| formula | symmetry | system | method | remark | result |
|---|---|---|---|---|---|
| monoclinic HfO2(-111) with hydroxyl coverages of 2.3 OH/nm² (terminal) and 2.3 OH/nm² (bridging) | - | reaction O-H* + Hf(NMe2)4 → O-Hf(NMe2)3* + HNMe2 (first ligand exchange), 1.31 nm² slab cell | ωB97M-V//r²SCAN+rVV10 | not checked against measurements; includes a rearrangement after desorption | product desorption energy -0.07 eV |
| 4H-SiC | - | interstitial iron, total spin moment of 2 μB in the 0 charge state and 1 μB in the -1 charge state | HISS | from an extrapolated curve; such barriers missed their lab check, and real ones can be far lower | Eb,n (classical, CC diagram, q = 0 before capture) 0.00 eV |
| 4H-polytype SiC(0001) covered by H | - | neutral Sn atom on Si's site, 0.98 nm² slab cell | ωB97M-V//r²SCAN+rVV10 | r2SCAN+rVV10 missed its lab check | segregation energy from the fifth atomic layer to the top atomic layer (negative if favourable) -0.64 eV; ΔE_seg from the 5th to the 3rd atomic layer (negative favours segregation) -0.15 eV |
| low quartz (SiO2) | - | substitutional iron on the silicon site, charge +1, spin 3/2, about C2 symmetry, nucleus: Si with 4 O at 1.60 to 1.69 Å, 3.13 Å from the atom with the most spin, mean of 2 alike | PBEsol on HSE06 geometries | the isotropic part lacks core polarization | ²⁹Si isotropic hyperfine coupling constant -6.97 MHz; anisotropic ²⁹Si hyperfine constant b (A∥ = a + 2b) -0.99 MHz |
| low-density a-InGaZnO4 (ρ = 5.53 g/cm³) | - | In atom (with a share of the trapped electrons; neighbours O at 2.09, 2.11, 2.23 and 2.39 Å; nearest metal In at 2.87 Å; 3.2 Å from the defect) at interstitial H (charge -1; as a hydroxyl; nearest metals Ga at 2.3 Å, Zn at 2.6 Å, In at 2.8 Å, In at 2.8 Å and Zn at 2.9 Å) | r2SCAN | such values missed their lab check, which had only other elements; a learned potential made the glass; it may ionize in a larger cell; metals trap two of the electrons, and in HSE06 such forms are almost never as stable as charge +1; includes a lasting rearrangement of the glass | ¹¹⁵In nuclear quadrupole coupling constant (C_Q) 330 MHz; asymmetry parameter of the nuclear quadrupole interaction 0.82 |
| As dangling bond with mixed Al/Ga/In back bonds (one of each) near the As-terminated In0.5Ga0.5As(001)/Al2O3 interface | - | 1.1 Å into the In0.5Ga0.5As from interface 1, the upper As-terminated (001) face of In0.5Ga0.5As against Al2O3, total charge 0, reaction: among the atoms of As• + HF, a step that breaks F-H and forms As-H | HSE06 | one path at one site in one model; a more direct path may be much lower; not checked against measurements | ETS − EIS 0.09 eV; reverse reaction barrier 0.77 eV |
| AlHCl2(ads) → AlHCl(ads) + Cl(ads) on NiAl(110) with mixed Al/Ni termination | - | - | rev-vdW-DF2 | this method puts whole depositions too far uphill | reaction energy with each species adsorbed separately 0.46 eV |
| Si28B6P4O75 model of BPSG with three B and two P for every 14 Si | - | one N2 molecule, site of lowest insertion energy in one supercell, nearest atom of the unperturbed glass 2.88 Å from its center, tightest contact N–O 2.84 Å | r²SCAN+rVV10 | not checked against measurements; the glass is a bond-switching model | solution energy E_sol (gas-phase reference, negative = bound) -0.25 eV; zero-point energy correction to the solution energy 0.03 eV |
| H-terminated InN(0001) | - | reaction SiH4(g) + H* → SiH3* + H2(g) (exchange with a surface group; the molecule's Si atom gives one of its own H atoms to the leaving group, and takes the surface's) at a surface In atom, H coverage of 3/4 monolayer, surface supercell of 1.30 nm² | rev-vdW-DF2//r²SCAN+rVV10 | not checked against measurements | binding energy before reaction (negative if bound) -0.44 eV; reaction energy with both reactants and products at infinite separation -0.38 eV; pre-desorption reaction energy, from separated reactants to adsorbed products -0.50 eV; product desorption energy 0.13 eV |
| the reaction N(CH3)2* → CH3NCH2* + H* on Ni-terminated δ-Ni2Si(100) (axes b < a < c) | - | - | harmonic transition-state theory on r²SCAN+rVV10//rev-vdW-DF2 | the same calculation in rev-vdW-DF2 missed its lab check on barriers | log10 of the forward rate coefficient in s⁻¹ at 200 °C 6.0; log10 of the forward rate coefficient in s⁻¹ at 300 °C 7.4; log10 of the forward rate coefficient in s⁻¹ at 400 °C 8.3; log₁₀(k_−1/s⁻¹), reverse step, per site with θ = 1 for each reacting adsorbate, T = 300 °C 8.2 |
| SiH2I adsorbate on the silicon-terminated (111) face of TiSi2 in the C54 structure | - | - | optB88-vdW//rev-vdW-DF2 | the same calculation in rev-vdW-DF2 missed its lab check | formation energy w.r.t. SiH4(g) + HI(g) + H2(g) -1.46 eV |
| boron-doped wurtzite GaN (4.17% of cation sites) | - | (0001) epitaxial film, -3% biaxial strain, alloy modeled by one Ga46B2N48 SQS | r²SCAN+rVV10 | - | ρ 6.405 g cm⁻³; effective polar phonon frequency perpendicular to c 606 cm-1; effective polar phonon frequency (∥ c) 573 cm-1 |
| bare Ru(0001) | - | reaction Hf(NEtMe)4 → C12H31HfN4* + H* (by C-H scission; Hf(NEtMe)4 = tetrakis(ethylmethylamido)hafnium) at a full inhibitor layer of butylphosphonic acid (bound by BuPO3H2 → PC4H10O3* + ½ H2; 5.7 per nm²), less one molecule per cell,, 1.57 nm² cell, gas at 10 Pa | transition-state theory on optB88-vdW//r²SCAN+rVV10 | not checked against measurements; from a constrained structure, not a true saddle; the final products' energy is unknown; the reference layer relaxed to a lower form; with estimated vibrations | log₁₀ of the net reaction rate per surface site (s⁻¹) at 150 °C, side reactions ignored -39.0; log₁₀ of the net reaction rate per surface site (s⁻¹) at 250 °C, side reactions ignored -32.9; log₁₀ of the net reaction rate per surface site (s⁻¹) at 350 °C, side reactions ignored -28.7 |
| amorphous 1:1:4 indium-gallium-zinc oxide | - | O atom (bonded to 1 In and 3 Zn; 2.75 Å from the defect) at an O vacancy holding two H (charge 0; as two H on metals; the missing O was bonded to 4 Zn; nearest metals Zn at 1.9 Å, Zn at 2.0 Å, Zn at 2.1 Å, Zn at 2.1 Å and Zn at 3.7 Å) | HSE06 on r²SCAN geometries | such values missed their lab check; a learned potential made the glass; includes a lasting rearrangement of the glass | electric quadrupole coupling constant C_Q of the O-17 nucleus 2.33 MHz |
| Ir(111), with a quarter layer of O in fcc hollows (2×2) | - | surface Ir atom (bonded to 9 Ir, and to O of the adsorbate; 1.2 Å below the adsorbate-free surface's top heavy atom) beside intact adsorbed acetic acid, coverage 0.98 per nm² | r²SCAN+rVV10 | at best metastable, as a reacted form is lower | minimum Ir–Ir bond length 2.71 Å; largest bonded Ir–Ir distance 2.74 Å; iridium–oxygen bond distance to the adsorbate 2.12 Å |
| β-Ga2O3 | C2/m | Fe on Ga's site, on the Ga site with 6 O neighbours at a mean 2.00 Å, net spin 4 μB at charge +1 and 5 μB at charge 0 | HISS + one-dimensional multiphonon theory with HSE06 coupling | the spin is unsure; the host also self-traps holes; such values missed their lab check badly, and real capture can be far faster | direct multiphonon-emission cross section for valence-band hole capture at 300 K, q = 0 2e-15 cm² |
| vacant Si site near the SiO2/4H-SiC interface, SiO2 on both polar faces | - | 0.7 Å into the 4H-SiC from interface 1, the Si face, (0001), of 4H-SiC against SiO2, at a site bonded to 3 C + 1 O | r2SCAN | one site in one model; shallow levels aren't counted; the defect moves or rebonds away from this site; includes a wider rearrangement of the stack | stable charge state in the p-type limit (EF at the top of the 4H-SiC valence band) 2 e; stable charge state for EF at the 4H-SiC conduction band minimum -3 e |
| alpha-Al2O3 | R-3c | interstitial O, in its lowest form at each charge | r2SCAN | not checked against measurements | algebraically smallest eigenvalue of Pij, the elastic dipole tensor, in the 0 charge state (positive if the crystal expands) 9.6 eV; P2 (q = 0), elastic dipole tensor eigenvalue with P1 ≤ P2 ≤ P3 (positive for expansion) 10.6 eV; largest eigenvalue of the defect force-dipole tensor at charge 0 (positive when the defect expands the lattice) 17.0 eV |
| dissociation of adsorbed SiF3N(CH3)2 into adsorbed SiF2N(CH3)2 and F on Mo/Si-terminated tetragonal MoSi2(110) | - | - | RPBE//rev-vdW-DF2 | DFT didn't follow the whole path; the reactant is unbound in this method, so this means little | Ea from the adsorbed reactant 0.60 eV |
| gas-phase dissociative electron attachment e⁻ + SiCl3(dmae) → SiCl3⁻ + dmae | - | dmae: 2-dimethylaminoethoxo | ωB97M-V//ωB97X-D3(BJ) | not checked against measurements | 0 K thermochemical limit for the reaction 2.10 eV |
| Si0.5Ge0.5(100)-(2×1) with one H per dimer atom, after F substitution of 6.5 H per nm² | - | reaction H(surface) + HF(g) → F(surface) + H2(g), lateral cell area of 1.23 nm² | rev-vdW-DF2//r²SCAN+rVV10 | r2SCAN+rVV10 missed its lab check on metals; a rebuilt layer, which a real surface needn't reach; one random arrangement of the alloy | mean ΔE_rxn from zero up to this coverage -0.82 eV; coverage-averaged reaction energy, 4.9 nm⁻² → this coverage -0.61 eV |
| amorphous 2:1:3 indium-gallium-zinc oxide | - | Zn atom (bonded to 5 O; 2.15 Å from the defect) at an O vacancy holding two H (charge +2; as one H on metal and a hydroxyl; the missing O was bonded to 1 In and 3 Zn; nearest metals Zn at 1.7 Å, Zn at 2.2 Å, Zn at 2.2 Å, In at 2.5 Å and Zn at 3.0 Å) | r2SCAN | such values missed their lab check; a learned potential made the glass | C_Q(⁶⁷Zn) -24.1 MHz; asymmetry parameter of the nuclear quadrupole interaction 0.76 |
| the reaction Rh(acac)(CO)2(g) + Al(C2H5)3(g) → RhAl(s) + CH3CCC(CH3)O(g) + CH3CHO(g) + 2 C2H4(g) + 2 CO(g) + 2 H2(g) | - | acac: acetylacetonate | CCSD(T) with measured sublimation enthalpies and rev-vdW-DF2's formation energy of the solid | - | reaction enthalpy at 298 K 2.58 eV |
| gas-phase ion-pair formation e⁻ + InMe2(SiCl3) → InMe2⁺ + SiCl3⁻ + e⁻ | - | - | PBE0-D3(BJ)//ωB97X-D3(BJ) | not checked against measurements | 0 K thermochemical limit for the reaction 5.75 eV |
| elementary step CF3CCHC(CF2)O* + * → CF2CCHC(CF2)O* + F* on θ-CuAl2(001) with Al termination | - | - | rev-vdW-DF2 | the barrier may be far too high, as the path may not begin at the reactant's lowest pose | C-F bond length in the transition state (breaking bond) 1.52 Å; magnitude of the imaginary vibrational wavenumber at the saddle point, slab kept rigid 92 cm-1; Bader charge on the adsorbate in the transition state (net) -3.14 e; ZPE difference between transition state and initial state 0.03 eV |
| reaction RhCp(CO)2* + O* → Rh(cyclo[CCHCHCHCH])(CO)2* + OH* on Rh(111) precovered with 10.2 O per nm² | - | simulation cell of 1.57 nm² in the surface plane | harmonic transition-state theory on r²SCAN+rVV10//rev-vdW-DF2 | the same calculation in rev-vdW-DF2 missed its lab check on clean surfaces' barriers; the slab's lower magnetic state isn't used; may be too fast, as any rise to the separated fragments isn't counted | 200 °C forward rate constant per site at unit coverages, log10(k/s⁻¹) -5.3; 300 °C forward rate constant per site at unit coverages, log10(k/s⁻¹) -2.1; 400 °C forward rate constant per site at unit coverages, log10(k/s⁻¹) 0.1 |
| polar orthorhombic Hf0.5Zr0.5O2 (space group Pca2₁) | - | (111) film with εxx = εyy = 0% in the film plane, one Hf16Zr16O64 SQS supercell, homogeneous reversal, former spacer layers carrying the polarization afterwards and former polar layers acting as spacers | HSE06 on r²SCAN+rVV10 geometries | another path to the same state is lower | calculated Eg (at the transition state) 6.15 eV |
| a-Ta2O5 with a surface OH coverage of 4.7 per nm² | - | MoO2Cl2 adsorbed on a full inhibitor layer of butanethiol (bound by BuSH + OH* → C4H9S* + H2O; 3.1 per nm²), less one molecule per cell,, lateral cell area: 1.27 nm² | r²SCAN+rVV10 | one patch of a glass that a learned potential made; the slab has a lower form | closest O···H contact, O of the molecule to H of the surface 1.60 Å; closest Mo···O contact, Mo of the molecule to O of the surface 2.22 Å; precursor Mo height above the top non-hydrogen atom of the undisturbed layer -3.8 Å; net Bader charge of the adsorbed molecule -0.14 e |
| the aqueous equilibrium [SbF3(OH)]⁻ + H2O ⇌ [SbF3(OH)2]²⁻ + H⁺ | - | - | PBE0-D3(BJ)/SMD//B3LYP-D4 with no outer waters and a literature proton hydration energy | the same calculation in ωB97M-V/SMD missed its lab check; the method's mean absolute error on like measurements is 4.1 log units | ionisation constant pKa at 25 °C 21.2 |
| amorphous Si3N4 film surface with NH2 and NH site densities of 4.3 and 4.3 nm⁻², respectively | - | full inhibitor layer of benzotriazole (bound by benzotriazole + NH2* → C6H4N3* + NH3), inhibitor coverage 3.4 nm⁻² (molecules), 1.16 nm² cell | r²SCAN+rVV10 | one patch of a glass that a learned potential made; the slab has a lower form | HOMO level of the slab relative to vacuum -4.93 eV; conduction band minimum of the slab relative to vacuum -2.27 eV |
| the reactant complex of the gas-phase abstraction Ni(acac)2 + OH → Ni(CH3C(O)CHC(CH2)O)(acac) + H2O | - | quartet; acac: acetylacetonate | ωB97X-D3(BJ) | a ground state's spin is unsure | entropy with respect to the infinitely separated reactants (298 K, 1 bar) -149.3 J/(mol K) |
| a 5-atom Cu cluster on bare GaN(10-10) | - | lowest heaped or upright form | r²SCAN+rVV10 | - | minimum Cu–Cu distance within the cluster 2.30 Å; nearest-neighbor distance to a surface N atom 1.88 Å; cluster net charge from Bader analysis 0.53 e; Hirshfeld net spin population N↑ − N↓ of the cluster 0.4 Bohr magnetons; E_adh, frozen free-cluster reference (positive = bound) 7.82 eV |